According to HSE06, CdMg4O6Zn in P2/m has a calculated band gap Eg of 4.13 eV.
At the HISS level, AsGe5W3 in C2 (same cell size and shape as Ta3Ge5As) shows an electronic density of states near the Fermi level (within about 0.2 eV) of 0.314 states/eV per atom.
At the r²SCAN+rVV10 level, AsCdSeY in R3m shows an orientationally averaged effective hole mass (harmonic average) of 1.461 m₀.
At the r²SCAN+rVV10 level, Ni7Ge in Fm-3m (+3.6% biaxial strain in the (001) plane, other dimensions held) shows an electronic density of states near the Fermi level (within about 0.2 eV) of 0.833 states/eV per atom, a spin polarization ratio near the Fermi energy of -59.70 %, a highest spin moment of any atom of 0.870 Bohr magnetons, a strain energy of 36.88 meV/atom and a half-trace of the in-plane stress tensor (compression negative) of 14.02 GPa.
According to PBEsol, V2Pt3Ir3 in P-6m2 has a bulk modulus B of 318 GPa.
At the PBEsol level, CN2Ti2V in Cm shows an average nearest-neighbor distance at the 6-coordinate Ti site of 2.136 Å.
At the r2SCAN level, Hf2O8SiSn in Cmm2 (same cell size and shape as Hf2SnTiO8) (remark: without LO-TO splitting) shows a top zone-centre optical mode of 753 cm⁻¹.
According to PBEsol, AsRuTa in F-43m (remark: doubtful) has a mean electronic dielectric constant ε∞ of 19.95 and a polarization-averaged long-wavelength refractive index of 4.466.
At the SCAN+rVV10 level, BeO2Rb2 in I4/mmm shows a formation energy from the elements of -1.97 eV/atom.
According to rVV10, Hf2ZrS3Se3 in P3m1 (at 1 GPa) has a lowest optical-branch frequency at the BZ center (negative for an imaginary mode) of 21.86 cm⁻¹.
At the HSE03 level, AlCoSi in P21/m (at 3 GPa) shows an electronic density of states near the Fermi level (within about 0.2 eV) of 0.378 states/eV per atom.
At the PET-OMAD-S (machine-learned potential) level, Mg3Pt4Zn in I4/mmm shows a formation energy from the elements of -0.76 eV/atom.
According to r²SCAN+SOC, CGeTi2 MAX phase has a formation energy from the elements of -0.93 eV/atom.
At the SevenNet-l3i5 (machine-learned potential) level, CrNi2 in P63/mmc shows a formation energy from the elements of -0.04 eV/atom.
At the LAK level, Br6KNaPbSn in R3 (remark: doubtful) shows a me* of 0.65 m₀.
At the PBEsol level, InNiPdSc in F-43m shows an elastic constant C44 of 70.32 GPa, a free-carrier plasma energy averaged over all directions of 5.502 eV, a directionally averaged resistivity–mean free path product of 9.531 10⁻¹⁶ Ω m², a Poisson's ratio (Voigt–Reuss–Hill average) of 0.346, a polycrystalline longitudinal sound velocity of 4.836 km/s and an isotropic aggregate VS of 2.347 km/s.
At the PBEsol0+SOC level, LiSc2NbO6 in R3 (+4.5% biaxial strain in the (0001) plane, other dimensions held) shows a calculated minimum vertical band gap of 6.103 eV, a strain energy of 48.90 meV/atom and a half-trace of the in-plane stress tensor (compression negative) of 14.21 GPa.
At the PET-OMat-S (machine-learned potential) level, Mg3Se4Te2Zn3 in P3m1 shows an elastic constant C44 of 15.15 GPa, a Poisson's ratio (Voigt–Reuss–Hill average) of 0.319, a polycrystalline longitudinal sound velocity of 4.035 km/s, an isotropic aggregate VS of 2.081 km/s and a Debye temperature from elastic constants of 230.2 K.
At the PBEsol level, Al4AsInSb4 in R3m (uniaxial [11-20] strain of +1.5%) shows a lowest optical-branch frequency at the BZ center (negative for an imaginary mode) of 29.45 cm⁻¹.
At the PET-OMat-S (machine-learned potential) level, Fe8Co2SnSi in I4/mmm shows a Voigt–Reuss–Hill shear modulus of 74.35 GPa, an aggregate Young's modulus Y (VRH) of 192.1 GPa, an elastic constant C11 of 263.8 GPa, an elastic constant C12 of 64.49 GPa, an elastic constant C13 of 122.5 GPa and an elastic constant C33 of 240.4 GPa.
At the PET-OMat-S (machine-learned potential) level, Mo2NiRh3 in P-6m2 shows a lowest optical-branch frequency at the BZ center (negative for an imaginary mode) of 65.84 cm⁻¹.
At the PET-OMat-S (machine-learned potential) level, TiPt2Ni in I-4m2 shows a volume per atom of 14.3 Å³ per atom.
At the PBEsol level, CuHLi in P4/mmm shows a Debye temperature from elastic constants of 441.2 K.
According to r²SCAN+D3(BJ), TiF in R-3m (-2% biaxial strain in the (0001) plane) has a lowest optical-branch frequency at the BZ center (negative for an imaginary mode) of 127.9 cm⁻¹.